Simulation summary

InBa2O3F(100) in P4/nmm, 8.3 Å film | DFT-PBEsol | VBM depth below vacuum: 4.35 eV
AgLiC2(11-20) in P-6m2, 9.4 Å film | DFT (r2SCAN) | VBM depth below vacuum: 6.01 eV
CaZnSbH in R-3m, (11-20) surface, 8.6 Å film | DFT (r2SCAN) | VBM depth below vacuum: 4.49 eV
Sn2CdPbTe4(010) in C2/m, 8.8 Å film | hybrid DFT (HSE06) | VBM depth below vacuum: 4.89 eV
UB2O6 in C2, freestanding sheet, 3 layers | r2SCAN+D4 | VBM depth below vacuum: 8.28 eV
tetragonal YOCl in P4/nmm, (100) surface, 7.7 Å film | DFT-PBEsol | VBM depth below vacuum: 6.61 eV
CuAsSe2(100) in Pna21, 7.6 Å film | EV93 | VBM depth below vacuum: 4.63 eV
WMo2Se4Te2 in Cm, sheet, 2 layers | DFT (LDA) (remark: doubtful) | VBM depth below vacuum: 5.64 eV